When the reaction C6H11O* + H* → C6H12O at a full inhibitor layer of 3-hexyne (bound by hexyne + H* → C6H11*; 2.5 per nm²) on amorphous HfO$_2$ with 6.7×10¹⁴ OH/cm² (surface cell area 1.19 nm²) is calculated with transition-state theory on ωB97M-V//r2SCAN+rVV10 (remark: r2SCAN+rVV10 missed its lab check on layers' densities and losses; one patch of a glass that a learned potential made), the Arrhenius E$_a$ of the forward reaction at 250 °C is 0.58 eV, the log10 of the forward rate coefficient in s⁻¹ at 250 °C is 7.9, the log10 of the reverse rate constant in s⁻¹ at 250 °C is 10.9, the E$_A$ (Arrhenius) for volatile product desorption at 250 °C is 1.25 eV and the log10(k$_{des}$/s⁻¹) of the gaseous product at 250 °C is 6.0.
When the reaction C4H11O3Si* + H* → C4H10 + H2O3Si* at a full inhibitor layer of butyltrihydroxysilane (bound by Si(nBu)(OH)3 + OH* → SiC4H11O3* + H2O; 3.6 per nm²) on amorphous Al$_2$O$_3$ with 7.2×10¹⁴ OH/cm² (surface cell area 1.11 nm²) is calculated with transition-state theory on HSE06-D3(BJ)//r2SCAN+rVV10 (remark: r2SCAN+rVV10 missed its lab check on layers' densities and losses; a higher saddle may lie on the way; one patch of a glass that a learned potential made; the slab has a lower form), the Arrhenius E$_a$ of the forward reaction at 250 °C is 2.01 eV, the log10 of the forward rate coefficient in s⁻¹ at 250 °C is -6.7 and the log10 of the reverse rate constant in s⁻¹ at 250 °C is -11.1.
When the reaction C2H5O* → C2H4O + H* at a full inhibitor layer of ethanol (bound by EtOH → C2H5O* + ½ H2; 5.7 per nm²) on bare Ru(0001) slab (surface cell area 1.57 nm²) is calculated with transition-state theory on optB88-vdW//r2SCAN+rVV10 (remark: r2SCAN+rVV10 missed its lab check on layers' densities and losses), the Arrhenius E$_a$ of the forward reaction at 250 °C is 0.53 eV, the log10 of the forward rate coefficient in s⁻¹ at 250 °C is 7.9, the log10 of the reverse rate constant in s⁻¹ at 250 °C is 7.7, the E$_A$ (Arrhenius) for volatile product desorption at 250 °C is 1.12 eV and the log10(k$_{des}$/s⁻¹) of the gaseous product at 250 °C is 7.6.
When the reaction C2H5O* + H* → EtOH at a full inhibitor layer of ethanol (bound by EtOH + OH* → C2H5O* + H2O; 3.4 per nm²) on amorphous SiO$_2$ with 4.1×10¹⁴ OH/cm² (surface cell area 1.45 nm²) is calculated with transition-state theory on r2SCAN+rVV10 (remark: this method missed its lab check on layers' densities and losses; a lower path may exist; one patch of a glass that a learned potential made; the products lie above the transition state; the slab has a lower form), the Arrhenius E$_a$ of the forward reaction at 250 °C is 1.58 eV, the log10(A/s⁻¹) for the forward reaction at 250 °C is 12.7 and the log10 of the forward rate coefficient in s⁻¹ at 250 °C is -2.5.
When the reaction C7H5O2* + H* → PhCOOH at a full inhibitor layer of benzoic acid (bound by PhCOOH + NH2* → C7H5O2* + NH3; 4.3 per nm²) on non-crystalline Si$_3$N$_4$ with 4.3 surface NH$_2$ and 4.3 surface NH per square nanometer (surface cell area 1.16 nm²) is calculated with transition-state theory on ωB97M-V//r2SCAN+rVV10 (remark: r2SCAN+rVV10 missed its lab check on layers' densities and losses; its edge-sharing tetrahedra may be unusually reactive; one patch of a glass that a learned potential made; the saddle may be that of another motion; the slab has a lower form), the Arrhenius E$_a$ of the forward reaction at 250 °C is 2.63 eV and the log10 of the forward rate coefficient in s⁻¹ at 250 °C is -11.6.
We ran transition-state theory on optB88-vdW//r2SCAN+rVV10 on the reaction C2H5* → C2H4 + H* at a full inhibitor layer of iodoethane (bound by EtI → C2H5* + I*; 2.7 per nm²) on bare Cu(111) slab (surface cell area 1.48 nm²) (remark: r2SCAN+rVV10 missed its lab check on layers' densities and losses) and found that its Arrhenius E$_a$ of the forward reaction at 250 °C is 0.70 eV, its log10 of the forward rate coefficient in s⁻¹ at 250 °C is 6.1 and its log10 of the reverse rate constant in s⁻¹ at 250 °C is 8.9.
We ran transition-state theory on optB88-vdW//r2SCAN+rVV10 on the reaction C5H9O* → C4H9* + CO* at a full inhibitor layer of pivalic acid (bound by tBuCOOH → C5H9O* + O* + ½ H2; 2.6 per nm²) on bare Mo(110) slab (surface cell area 1.54 nm²) (remark: r2SCAN+rVV10 missed its lab check on layers' densities and losses) and found that its Arrhenius E$_a$ of the forward reaction at 250 °C is 1.67 eV, its log10 of the forward rate coefficient in s⁻¹ at 250 °C is -2.8 and its log10 of the forward turnover frequency in s⁻¹ at 250 °C, neglecting the reverse reaction is -2.8.
When the reaction 2 SiC4H11O3* → SiC4H10O3* + C4H10 + SiH2O3* at a full inhibitor layer of butyltrihydroxysilane (bound by Si(nBu)(OH)3 → SiC4H11O3* + ½ H2; 5.4 per nm²) on bare W(110) (1.48 nm² cell) is calculated with transition-state theory on r2SCAN+rVV10 (remark: this method missed its lab check on layers' densities and losses; other bonds change too), the Arrhenius E$_a$ of the forward reaction at 250 °C is 2.24 eV, the log10(A/s⁻¹) for the forward reaction at 250 °C is 13.9 and the log10 of the forward rate coefficient in s⁻¹ at 250 °C is -7.6.
When the reaction C5H13O2Si* + H* → C3H8 + C2H6O2Si* at a full inhibitor layer of trimethoxy(propyl)silane (bound by Si(nPr)(OMe)3 + H* → SiC5H13O2* + CH4O; 2.0 per nm²) on amorphous TiO2 with 4.1 OH per nm² (1.46 nm² cell) is calculated with transition-state theory on r2SCAN+rVV10 (remark: this method missed its lab check on layers' densities and losses; a higher saddle may lie on the way; one patch of a glass that a learned potential made; other bonds change too), the Arrhenius E$_a$ of the forward reaction at 250 °C is 1.80 eV, the log10(A/s⁻¹) for the forward reaction at 250 °C is 13.4, the log10 of the forward rate coefficient in s⁻¹ at 250 °C is -4.0 and the log10 of the reverse rate constant in s⁻¹ at 250 °C is -6.6.
We ran transition-state theory on optB88-vdW//r2SCAN+rVV10 on the reaction C5H7O2* + H* → Hacac at a full inhibitor layer of acetylacetone (enol) (bound by Hacac + OH* → C5H7O2* + H2O; 3.0 per nm²) on m-ZrO$_2$($\bar{1}$11) hydroxylated with 4.5 bridging OH nm⁻² (surface cell area 1.33 nm²) (remark: r2SCAN+rVV10 missed its lab check on layers' densities and losses; a higher saddle may lie on the way; from a constrained structure, not a true saddle; with estimated vibrations) and found that its Arrhenius E$_a$ of the forward reaction at 250 °C is 2.70 eV and its log10 of the forward rate coefficient in s⁻¹ at 250 °C is -12.5.